H_O in low-density a-InGaZnO4 (5.53 g/cm³), charge state +1, H bonded to Ga (1.69 Å) and Zn (1.77 Å), closest O 2.62 Å away from H / r2SCAN meta-GGA (remark: a learned potential made the glass; this method's wavenumbers just missed their lab check) / highest harmonic wavenumber of H: 1475 cm-1 / Bader charge of H: -0.47 e